Computed values

MoRb2Cl4Br2 (space group I4/mmm) | r²SCAN | total magnetic moment per atom: 0.22 μB per atom
GdCu2In (space group Fm-3m) | HSE06 | total magnetic moment per atom: 1.78 μB per atom
GaNi2Co (space group P4/mmm) | HSE06 | total magnetic moment per atom: 0.71 μB per atom
Pt7Co (space group I4/mmm) | PBEsol | total magnetic moment per atom: 0.44 μB per atom